{"compound": "reaction RuCp2* → Ru(cyclo[CCHCHCHCH])(Cp)* + H* on Ru(10-15) precovered with 8.9 NH per nm²", "system": "A = 1.69 nm²", "method": "rev-vdW-DF2", "remark": "this method missed its lab check on clean surfaces' barriers", "activation barrier relative to the adsorbed reactant [eV]": 0.64}